r2SCAN+SOC run on strontium calcium gallium germanide (Sr2CaGa2Ge2) in #71, (010) facet, 9.2 Å film finished: work function = 3.36 eV
r2SCAN meta-GGA run on Ag3Al7 intermetallic in #12, (110) facet, 11.5 Å film finished: work function = 4.09 eV
r2SCAN meta-GGA run on HfTiV2O8 in Cmmm, (100) surface, 9.7 Å film finished: work function = 6.33 eV
rev-vdW-DF2 run on barium palladium arsenide (BaPdAs) in #187, (11-20) facet, 8.6 Å film finished: work function = 3.38 eV
OFR2 run on HfPdCu in P4/mmm, (110) surface, 9.5 Å film finished: work function = 4.27 eV
rSCAN run on hcp Hf (0001) surface in #194, 15.0 Å film finished: work function = 4.55 eV; vs experimental value: Hf (P63/mmc): work function = 3.53 eV (Richardson plot, bulk metal, thermionic emission)
HSE06 hybrid DFT run on Li2CuSn2 intermetallic, slab model of the (001) surface, about 10 Å thick, with Ag for the outermost Li finished: work function = 4.50 eV
r2SCAN meta-GGA run on NbWSi2C4 (11-20) surface in #156, 7.8 Å film finished: work function = 4.18 eV